First-principles data

Crystal  Case  Theory  Remark  Result
a 6-atom Fe cluster on bare RuAl(110)  lowest flat-lying form  GGA-PBEsol  its magnetic state differs between methods  shortest Fe-Fe distance within the cluster 2.29 Å; shortest distance to a surface Ru atom 2.32 Å; net Bader charge on the cluster -0.13 e; net Hirshfeld spin moment on the cluster 11.1 μB; adhesion energy against the free cluster frozen in this shape (positive if bound) 16.52 eV
Fe5 cluster adsorbed on clean NiAl(110)  energetically preferred 3D or upright adsorption geometry  r2SCAN+rVV10  -  shortest Fe-Fe distance within the cluster 2.35 Å; shortest distance to a surface Ni atom 2.43 Å; net Bader charge on the cluster -0.46 e; net Hirshfeld spin moment on the cluster 15.3 μB; adhesion energy against the free cluster frozen in this shape (positive if bound) 8.41 eV